Calculated properties

[TASK] carbon interstitial (C_i) in the vicinity of the SiO2–4H-SiC(11-20) interface, 4.6 Å into the amorphous SiO2 from interface 2, bonded to 1 O + 1 Si at charge +2, bonded to 1 O + 2 Si at charge -2 (remark: one site in one model; includes a wider rearrangement of the stack; not converged with the cell's size; the same calculation in HSE06 missed its lab check): U_eff (q = 0) = 2.94 eV, U_eff (q = -1) = 0.20 eV